Simulation summary

formula & symmetry & case & functional & remark & principal component of A(¹⁷O) with the smallest absolute value [MHz] & ¹⁷O principal hyperfine coupling constant (middle by magnitude) [MHz] & largest-magnitude principal value of the ¹⁷O hyperfine tensor [MHz] & core-polarisation term of the isotropic ¹⁷O HFCC [MHz] \\
\hline
monoclinic ZrO2 & P21/c & Hg on Zr's site, charge -1, spin 1/2, about C1 symmetry, nucleus: O with 2 Zr at 2.08 to 2.11 Å and 1 Hg at 2.20 Å, with the most spin & HSE06 hybrid DFT & this charge is never the stable one & 10.8 & 12.7 & -176 & 54.0 \\